According to SG4, Al3PdSr3Ge2 in P-62m, hexagonal has a theoretical band gap of 0.0 eV. At the vdW-DF2 level, AlAgS2 in R-3m, rhombohedral shows a theoretical band gap of 1.8 eV. Experimentally, AlAgS2 (chalcopyrite, I-42d) has a band gap of 3.13 eV. At the optB88-vdW level, the (001) face of InAu3 in Pmmn, orthorhombic (15.4 Å slab) shows a theoretical band gap of 0.0 eV. At the hybrid DFT (HSE06) level, the (100) face of Mo4Nb in I4/m, tetragonal (10.6 Å slab) shows a theoretical band gap of 0.0 eV.